{"formula": "α-Al2O3(0001), initially bare, with O replaced by 2 Cl at 2.9 per nm²", "case": "recoil ejection of AlCl from the surface, kick along the outward normal to the group fragment of 1 Al and 1 Cl as a whole with ligands that it shared with its neighbours, which has 3 Al-O and 1 Cl-Al bonds to the surface and whose Al lies 2.31 Å below the highest atom, 1.37 nm² cell at 0 K, one trajectory after a recoil of 22.56 eV", "xc": "r²SCAN molecular dynamics", "force pulling the fragment of 1 Al and 1 Cl back (at 6.5 fs) [eV/Å]": 6.87, "force pulling the fragment of 1 Al and 1 Cl back (at 13.23 fs) [eV/Å]": 8.44, "force pulling the fragment of 1 Al and 1 Cl back (at 20.39 fs) [eV/Å]": 7.72, "force pulling the fragment of 1 Al and 1 Cl back (at 29.53 fs) [eV/Å]": 4.16, "force pulling the fragment of 1 Al and 1 Cl back (at 39.61 fs) [eV/Å]": 2.45, "force pulling the fragment of 1 Al and 1 Cl back (at 50.59 fs) [eV/Å]": 1.33}